Computed values

- tetragonal tungsten disilicide (No. 139), neutral tungsten monovacancy (V_{W}), 27-site supercell, μ_Si at the Si-rich limit: DFT-PBE (remark: doubtful: it includes the strain energy of another functional's geometry) defect formation energy 2.21 eV